{"formula": "Ti_4 cluster on the clean GaN(10-10) surface", "case": "lowest form found, unreacted with the surface", "xc": "rev-vdW-DF2", "remark": "the same calculation in r2SCAN+rVV10 missed its lab check; rests on an intact structure that is metastable against reacting with the surface; the flat form isn't level", "formation energy per metal atom (reference: bulk metal) [eV]": 0.53, "per-atom atomisation energy of the adsorbed cluster into gas-phase atoms, leaving the clean slab [eV]": 4.86}